First-principles data

| formula | space group | case | method | electron affinity (EA) [eV] |
|---|---|---|---|---|
| Sr2MgS3 | P-3m1 | (10-10) surface, 7.0 Å film | DFT-PBEsol | 2.7 |
| BaSrSi(100) surface | Pnma | 16.8 Å film | DFT (LDA) | 0.7 |